Computed values

PBEsol on r2SCAN+rVV10 geometries gives a free-standing ZrO$_{2}$ slab (parent phase: polar orthorhombic Pca21, orientation: (100), cation layers: 6) (1 Mg_Zr (2nd cation layer) + 1 V_O per 1×2 cell, cell area 51 Å², clean slab, polar axis ∥ [001]) (remark: not checked against measurements) a solution energy (taking up rock-salt MgO and giving off monoclinic ZrO2) of 0.646 eV per Mg and a change on doping in the vacuum-level step (face near the dopants minus far face) of 0.16 eV.